{"compound": "removal of the hexamethyldisilazide ligand from BCl₂(hmds) in the gas phase, leaving BCl₂", "system": "hmds: bis(trimethylsilyl)amido", "method": "PBE0-D3(BJ)//ωB97X-D3(BJ)", "remark": "not checked against measurements", "bond dissociation energy at 0 K [eV]": 5.46}